Calculated properties

compound; system; method; remark; Bader charge of O (ground state) [e]; Bader charge of O (with the core hole, counting its charge) [e]; adsorbate's gain of Bader electrons with the core hole (which overstates the charge transfer)
hydroxylated (-111) surface of monoclinic HfO2 with 2.3 terminal and 2.3 bridging OH groups per nm²; "O atom (in HOZn; bonded to H and Zn, and to Hf of the surface) of the adsorbed product of the step O-ZnEt* + H2O → O-Zn(OH)* + C2H6 (earlier: ZnEt2 binds at O-H and loses Et as C2H6), coverage 0.76 × 10¹⁴ cm⁻²"; r2SCAN on r2SCAN+rVV10 geometries; the product may have lower forms; -1.28; -0.84; 0.29